Task: estimate the DFT-HSE06 result for C on Al's site next to Y on Al's site in alpha-Al2O3 (R-3c) (charge 0, spin 1/2, about C1 symmetry, nucleus: O with 1 C at 1.38 Å, 2 Al at 1.94 to 2.17 Å and 1 Y at 2.29 Å, 1.38 Å from the atom with the most spin).
Answer: net p spin on the atom (in its PAW sphere) 0.048 electrons

Q: What does DD-PBE0 on HSE06 geometries give for Bi$_\text{Si}$ in β-silicon nitride (#176) (charge -2, spin 1/2, about Cs symmetry, nucleus: Bi with 4 N at 2.17 to 2.55 Å, part of the defect and with the most spin)?
A: The net spin on the atom (in its Voronoi cell) is 0.492 electrons.

Q: What does DFT-HSE06 give for the Va$_\text{O}$–Sr$_\text{Zr}$ pair in monoclinic zirconium dioxide (charge +1, spin 1/2, on the O site with 3 Zr at a mean 2.09 Å, about C1 symmetry, nucleus: O with 4 Zr at 2.17 to 2.27 Å, 2.82 Å from the atom with the most spin) (remark: this charge is never the stable one)?
A: The isotropic ¹⁷O hyperfine coupling a is -4.22 MHz, the axial ¹⁷O hyperfine coupling b (A∥ = a + 2b) is -3.56 MHz, the quadrupole coupling eQVzz/h of ¹⁷O is -0.87 MHz, the field-gradient asymmetry η is 0.85, the net spin on the atom (in its Voronoi cell) is 0.019 electrons and the net s spin on the atom (in its PAW sphere) is 0.001 electrons.

Task: estimate the r2SCAN with HSE06 band edges result for Si$_\text{i}$ in InAl$_7$N$_8$ (#8) (an ordered alloy) (remark: a lower state may be missing).
Answer: zero phonon line (hole capture at charge 0) 3.03 eV, relaxation energy (hole capture at charge 0) 0.61 eV, mean phonon energy (hole capture at charge 0) 79 meV, lower bound on the Huang Rhys factor (hole capture at charge 0) 7.7, classical barrier to nonradiative capture (hole capture at charge 0) 2.38 eV and emission width at 300 K (hole capture at charge 0) 0.54 eV

Task: estimate the DD-PBE0 on HSE06 geometries result for Nb on Hf's site next to interstitial O in monoclinic HfO2 (P21/c) (charge 0, spin 1/2, about C1 symmetry, nucleus: Hf with 7 O at 2.05 to 2.26 Å, 3.12 Å from the atom with the most spin) (remark: this charge is never the stable one).
Answer: net spin on the atom (in its Voronoi cell) -0.007 electrons

Q: What does LC-ωPBE-D3(BJ)/SMD//B3LYP-D4 with no outer waters give for the aqueous conversion of [Sc(SO4)2(H2O)4]⁻ (pentagonal bipyramidal, singlet, ligand bound by 3 sulfuryl O) to [Sc(SO4)2(H2O)3]⁻ (pentagonal bipyramidal, singlet, ligand bound by 4 sulfuryl O) (balanced by liquid water; ligand, in any protonation state: sulfate) (remark: not checked against measurements)?
A: The standard Gibbs energy change at 25 °C is -11.9 kJ/mol.

Q: What does r2SCAN+rVV10 give for Zn-alloyed BaZrO$_3$ perovskite with 1 Zn on the Ba sublattice per 8 formula units (stress-free, space group P1, pseudocubic axes a ≤ b ≤ c) (remark: not checked against measurements; includes local shifts around the defects)?
A: The mean polar displacement of Zr along a is 0.012 Å, the mean polar displacement of Zr along b is 0.045 Å and the mean polar displacement of Zr along c is 0.060 Å.

Q: What does HSE06 on r2SCAN geometries give for a Zn atom (bonded to 4 O and 1 H; to 4 O without the defect; 1.69 Å from the defect) at interstitial H (charge -1; as H on metal; nearest metals Zn at 1.7 Å, Zn at 1.7 Å, Zn at 2.6 Å, Zn at 2.7 Å and Zn at 3.0 Å) in a-InGaZnO (In:Ga:Zn = 2:1:3) (remark: such values missed their lab check; a learned potential made the glass; usually not the lowest form at this charge; includes a lasting rearrangement of the glass)?
A: The quadrupole coupling C_Q of ⁶⁷Zn is -17.8 MHz.

Q: What does DFT-HSE06 give for C$_\text{Al}$ in aluminum nitride (net spin 0 μB at charge +1 and 1 μB at charge 0)?
A: The mass-weighted displacement ΔQ between the charge states (+1/0) is 3.69 amu^½ Å and the largest displacement of an atom between the charge states (+1/0) is 0.63 Å.

Task: estimate the r2SCAN+rVV10//rev-vdW-DF2 result for the elementary step Rh(CH$_2$CHCH$_2$)(CO)$_2$* → Rh(CH$_2$CHCH)(CO)$_2$* + H* on O-covered Rh(211) with 7.5 preadsorbed O atoms per nm² (1.07 nm² cell) (remark: the same calculation in rev-vdW-DF2 missed its lab check on clean surfaces' barriers; the layer rearranges into a higher form than its reference, and a lower one may exist; the slab's lower magnetic state isn't used; it binds differently on the clean surface).
Answer: energy of the transition state less that on the clean surface, both relative to the gas 2.11 eV

Task: estimate the r2SCAN+rVV10 result for the band of the umbrella of CH3 bonded to Al (4 modes per cell) at the reacting site after the step O-SiMe3* + Al2Me6 → O-Al2Me5* + SiMe4 (earlier: SiMe3(NMe2) binds at O-H and loses NMe2 as HNMe2) on OH-terminated α-cristobalite SiO$_2$(101) with 4.9 single Si-OH groups per nm² (1.6 nm² cell) (remark: not checked against measurements; the product may have lower forms).
Answer: infrared intensity (per cell, field normal to the surface) 31 km/mol

Q: What does DFT-HSE06 give for C on O's site next to Si on Ga's site in beta-Ga2O3 (C2/m) (charge 0, spin 1/2, on the Ga site with 4 O at a mean 1.84 Å and the O site with 3 Ga at a mean 1.87 Å, about C1 symmetry, nucleus: O with 3 Ga at 1.85 to 1.93 Å, 2.76 Å from the atom with the most spin)?
A: The isotropic ¹⁷O hyperfine coupling a is -27.0 MHz, the axial ¹⁷O hyperfine coupling b (A∥ = a + 2b) is -6.91 MHz, the quadrupole coupling eQVzz/h of ¹⁷O is 6.52 MHz, the field-gradient asymmetry η is 0.09, the net spin on the atom (in its Voronoi cell) is 0.047 electrons and the net s spin on the atom (in its PAW sphere) is 0.003 electrons.

Q: What does DFT-HSE06 give for Au$_\text{Sn}$ in rutile tin dioxide (#136) (in its lowest form at each charge) (remark: not checked against measurements)?
A: The transition level above valence band (+1/0) is 1.91 eV, the pressure coefficient of the transition level's height above the valence band (+1/0) is 20 meV/GPa and the pressure coefficient of the transition level's depth below the conduction band (+1/0) is 35 meV/GPa.

Q: What does r2SCAN+rVV10 give for the reaction NH3(g) → NH2* + H* (dissociative adsorption; NH2 goes to the Ga atom and H to the Sb atom) at two bonded surface atoms (bare Ga and bare Sb) on clean (110) surface of GaSb (1.58 nm² cell)?
A: The zero-point correction to the activation barrier (from the adsorbed state) is -0.25 eV, the zero-point correction to the transition-state energy (relative to the separated reactants) is -0.13 eV, the zero-point correction to the adsorption energy before reaction is 0.12 eV and the zero-point correction to the reaction energy (from the separated reactants to the product) is -0.08 eV.

Task: estimate the ωB97M-V//r2SCAN+rVV10 with a CCSD(T) cluster correction result for the etch step (*Si)2(*SiH)SiF + HF(g) + H2O(g) → (*Si)2SiF2 + *SiH2 + H2O(g) (HF breaking the Si-Si dimer bond, with H2O as the proton's relay) on dimer-reconstructed Si(100)-(2×1) surface with each dimer atom capped by one H (1.18 nm² cell) (remark: not checked against measurements).
Answer: co-adsorption energy of both molecules before reaction (negative if bound) -0.81 eV

Q: What does ωB97M-V/SMD//B3LYP-D4 give for the aqueous cleavage of the Si-O bond of Si(OH)F2-OH by F⁻ (3 further explicit waters, etchant at 1 mol/L, associative path) (remark: this method missed its lab check)?
A: The electronic energy of the second transition state relative to the separated reactants (2 H transfers) is -5.3 kJ/mol, the electronic energy of the second intermediate relative to the separated reactants (adduct) is -11.7 kJ/mol and the electronic energy of the third transition state relative to the separated reactants (Si-O breaks and H transfer) is -7.2 kJ/mol.

Task: estimate the DFT-r2SCAN result for the O$_\text{i}$–Hf$_\text{In}$ pair in IGZO (#10) (with its cations ordered, on the In site with 6 O neighbours at a mean 2.19 Å, net spin 0 μB at charge +1 and 1 μB at charge 0, in a metastable form at charge +1) (remark: a lower electronic state was found; one charge is never the lowest (negative U); from an extrapolated curve; such values missed their lab check).
Answer: relaxation energy (charge 0, from the geometry of charge +1) 2.74 eV and Huang Rhys factor (charge 0, from the geometry of charge +1) 85

Q: What does HSE06 on r2SCAN geometries give for an O atom (bonded to 3 In and 1 Zn; 3.46 Å from the defect) at an O vacancy with one H 2.8 Å away (charge -1; as H on metal; the missing O was bonded to 4 In; the metals nearest to the vacant site are In at 1.7 Å, In at 2.0 Å, In at 2.2 Å, In at 2.4 Å and Ga at 3.4 Å) in amorphous In-Ga-Zn oxide (In:Ga:Zn = 3:2:1) (remark: such values missed their lab check; a learned potential made the glass; it may ionize in a larger cell; metals trap two of the electrons, and in HSE06 such forms are almost never as stable as charge +1)?
A: The quadrupole coupling C_Q of ¹⁷O is -0.38 MHz.

Task: estimate the PBE0-D3(BJ)/SMD//B3LYP-D4 result for the cleavage of the In–N bond by H$_3$PO$_4$ in water for the InCl$_2$(H$_2$O)-NHIn(OH)$_2$(H$_2$O) cluster model of InN (3 further explicit waters, etchant at 1 mol/L, a path on which the metal first binds the new group) (remark: this method missed its lab check; the change with temperature is unreliable; the metal has fewer neighbors than in many solids, so may react far more easily than its film; the metal may hold too few waters; ωB97M-V's barriers on metals are below measured ones; forms with a further bridge, which can be much lower, were left out).
Answer: log10 of the Eyring rate per bond in s⁻¹ (80 °C, 1 mol/L of etchant) 2.9 and log10 of the Eyring rate per bond in s⁻¹ (160 °C, 1 mol/L of etchant) 4.9

Task: estimate the rev-vdW-DF2//r2SCAN+rVV10 result for the reaction HCl(g) → Cl(surface) + 1/2 H2(g) on bare Au(100) following chlorine adsorption, 11.9 × 10¹⁴ cm⁻² Cl added (1.34 nm² cell) (remark: r2SCAN+rVV10 missed its lab check; a rebuilt layer, which a real surface needn't reach).
Answer: mean reaction energy (from zero up to this coverage) 0.01 eV

Q: What does harmonic transition-state theory on optB88-vdW//rev-vdW-DF2 give for the reaction Ru(CH2CHCHCH2)(PhEt)* → Ru(CH2CHCHCH2)* + PhEt* on Ru(0001) precovered with 5.0 O per nm² (1.59 nm² cell, PhEt: ethylbenzene) (remark: the same calculation in rev-vdW-DF2 missed its lab check on clean surfaces' barriers; may be too fast, as any rise to the separated fragments isn't counted)?
A: The log10 of the reaction probability per collision from the gas (300 °C, if the layer doesn't block it) is 0.0.

Q: What does rev-vdW-DF2 give for the reaction Co(EtCp)* → Co* + (EtCp)* on Co/Si-terminated CoSi2(110) (remark: this method puts whole depositions too far uphill)?
A: The reaction energy (each species adsorbed separately) is -0.30 eV.

Q: What does optB88-vdW//rev-vdW-DF2 give for AlI on Al-terminated NiAl(100) (remark: the same calculation in rev-vdW-DF2 missed its lab check on binding energies)?
A: The harmonic free energy of adsorption at 10 Pa (200 °C) is -1.50 eV, the harmonic free energy of adsorption at 10 Pa (300 °C) is -1.25 eV and the harmonic free energy of adsorption at 10 Pa (400 °C) is -1.01 eV.

Q: What does r2SCAN on HSE06 geometries give for the Va$_\text{Mg}$–Sc$_\text{Mg}$ pair in magnesium oxide (charge 0, spin 1/2, about Cs symmetry, nucleus: O with 6 Mg at 2.08 to 2.15 Å, 2.94 Å from the atom with the most spin) (remark: HSE06, which gave the structure, may spread the hole too far)?
A: The quadrupole coupling eQVzz/h of ¹⁷O is -0.61 MHz and the net spin on the atom (in its Voronoi cell) is 0.028 electrons.

Task: estimate the rev-vdW-DF2 result for the Si$_3$H$_8$* → SiH$_3$SiH$_2$* + SiH$_3$* reaction on Si-precovered (12.6 Si/nm²), Si-terminated RhSi(011) of MnP type with axes b < a < c (1.58 nm² cell) (remark: the search may have missed a lower arrangement of the layer).
Answer: Si-Si distance in the transition state (breaking bond) 2.59 Å, magnitude of the transition state's imaginary frequency (rigid slab) 254 cm-1, net Bader charge on the adsorbate in the transition state 0.01 e and zero-point correction to the forward barrier -0.07 eV

Task: estimate the B3LYP-D4/C-PCM result for the first transition state in the aqueous oxidation of the Si-C bond of Si(OH)F2-CH3 (a cluster model of a low-k organosilicate) by H2O2 (3 further explicit waters, etchant at 1 mol/L, multistep oxidation; at this point: Si-O forms and H transfer).
Answer: Si-C distance (bond to the leaving group) 1.857 Å, magnitude of the imaginary frequency 479 cm-1, Si-O distance (forming bond) 1.952 Å and angle between the forming bond and the bond to the leaving group 87 degrees

Q: What does HISS give for O interstitial near the amorphous Al$_2$O$_3$/amorphous InGaZn$_4$O$_7$ interface (0.1 Å into the amorphous Al2O3 from interface 1, bonded to 2 O at charge +2, bonded to 2 Al + 3 Zn at charge -2) (remark: one site in one model; a metastable level in HSE06; the defect moves or rebonds away from this site; not converged with the cell's size; its depth differs with its charge; the same calculation in HSE06 missed its lab check)?
A: The transition level above valence band of amorphous InGaZn4O7 (+2/-1) is 1.70 eV.

Q: What does HSE06-D3(BJ)//r2SCAN+rVV10 give for the reaction N2H4(g) → NH2* + NH2* (dissociative adsorption; NH2 goes to the N atom and NH2 to the In atom) at two bonded surface atoms (bare In and bare N) on clean (10$\bar{1}$0) surface of InN (1.61 nm² cell) (remark: not checked against measurements)?
A: The adsorption energy before reaction (negative if bound) is -1.81 eV and the reaction energy (from the separated reactants to the product) is -2.05 eV.

Task: estimate the r2SCAN+rVV10 result for the band of the symmetric C-H stretch of CH3 bonded to Si (the lower in wavenumber of 2 such; one mode per cell) at the reacting site after the step SiMe3(NMe2) → SiMe3* + NMe2* on bare GaN(10$\bar{1}$0) (1.0 nm² cell) (remark: the product may have lower forms).
Answer: harmonic wavenumber 2962 cm-1, anharmonic wavenumber (Morse estimate) 2832 cm-1 and harmonic wavenumber with D in place of H 2134 cm-1

Task: estimate the DFT-r2SCAN result for Cr hopping between interstitial positions in molybdenum phosphide (#187).
Answer: Bader charge of Cr (at the transition state) 0.67 e, magnetic moment of Cr (at the transition state) 1.23 μB, relaxation volume (at the transition state) 17.6 Å³, shortest Cr-Mo distance (at the transition state) 2.21 Å and shortest Cr-P distance (at the transition state) 2.45 Å

Task: estimate the BEEF-vdW on rev-vdW-DF2 geometries result for an ordered monolayer of the thiol C6H6S (R-SH → RS* + ½ H2, R = phenyl) on bare Al(111) surface (remark: not checked against measurements; a thicker slab binds a little more weakly; a small difference, which magnifies errors).
Answer: reaction energy per added molecule (on going from 3.63 to 4.15 per nm², negative if favourable) -0.6 eV and reaction energy per added molecule (on going from 4.15 to 4.84 per nm², negative if favourable) -0.1 eV

Q: What does TASK give for substitutional C on an O site with added H near the amorphous HfO$_2$/amorphous InGaZn$_4$O$_7$ interface (3.7 Å into the amorphous InGaZn4O7 from interface 1) (remark: one site in one model; one charge is only metastable; the glass itself may hold the carrier; the passivant doesn't stay bonded at the defect; includes a wider rearrangement of the stack; an unsure charge correction; the same calculation in HSE06 missed its lab check)?
A: The transition level above valence band of amorphous InGaZn4O7 (+5/+3) is 2.50 eV.